Calculated properties

compound & symmetry & case & method & remark & result \\
\hline
YSc₂AlC & P4/mmm, tetragonal & - & HSE06 & - & mean atomic volume 20 Å^3/atom \\
MgPt2 & Pnma & - & EAM (force field) & - & mean atomic volume 16 Å^3/atom \\
Ga₂SeS & - & freestanding sheet & LDA & - & calculated band gap 2.0 eV \\
Sc3HfCo4 & Pmmm & - & PBEsol & - & mean atomic volume 15 Å^3/atom \\
GaAlPAs & P3m1 & -1.5% biaxial strain in the (0001) plane & QSGW & - & calculated band gap 2.1 eV \\
BaPbAs & P2₁/m, monoclinic & - & AM05 & - & density of states within about 0.2 eV of the Fermi energy 0.631 states/eV per atom \\
Co₅Al₄Ge & P4/mmm, tetragonal & - & MACE-MPA-0 (machine-learned potential) & - & bulk modulus B_0 192 GPa \\
MoPt₇ & P-6m2, hexagonal & - & EAM (force field) & - & bulk modulus B_0 250 GPa \\
Ba4AsS3 & Pm-3m & - & r2SCAN & - & mean atomic volume 34 Å^3/atom \\
Pt₃SSe₅ & P31m, trigonal & +0.5% axial strain in the [11-20] direction & CHGNet 0.3.0+D3(BJ) (machine-learned potential) & doubtful: it relaxed to a cell whose proportions differ from the given one's by over 8% & ΔE vs. the undeformed cell 0.067 meV atom⁻¹; applied uniaxial stress (σ > 0 for tension) 0.174 GPa \\
Rb₂TlScCl₆ & P4/mmm, tetragonal & same cell size and shape as Cs₂TlScCl₆ & r2SCAN & - & mean NN distance 2.801 angstrom; mean distance between the rubidium site and the 12 closest atoms 3.954 angstrom \\
CdSnSTe & Cm & at 4.5 GPa & PBEsol & - & maximum first-shell S–neighbour separation r_max 2.869 angstrom; volume change -6.507 % \\
Mo₂As₃ & C2/m, monoclinic & -2% axial strain in the [001] direction & CHGNet 0.3.0 (machine-learned potential) & - & ΔE vs. the undeformed cell 0.742 meV atom⁻¹; applied uniaxial stress (σ > 0 for tension) -1.189 GPa \\
Cd₂Hg₃S₂Te₃ & Cm, monoclinic & - & Stillinger-Weber (force field) & - & arithmetic mean of the Voigt and Reuss shear moduli 20.27 GPa; Young's modulus (Voigt–Reuss–Hill average) 53.48 GPa; Hill-averaged Poisson ratio 0.320; longitudinal wave velocity of the polycrystalline aggregate 3.290 km s⁻¹; shear sound speed (polycrystalline) 1.694 km s⁻¹; elastic Debye temperature θ_D 181.9 K \\
FeCo₃Pd & P1, triclinic & P1 atomic arrangement & PBEsol & - & crystal density 9.760 g/cm^3; mean NN distance 2.445 angstrom; a-axis lattice constant 5.695 angstrom; cell parameter along the b axis 6.675 angstrom; lattice constant c 6.721 angstrom \\
ScNi2Zn & P4/mmm & on the lattice of TiNi2Zn & PET-OMat-S (machine-learned potential) & - & elastic constant C44 83.86 GPa; Hill-averaged Poisson ratio 0.364 \\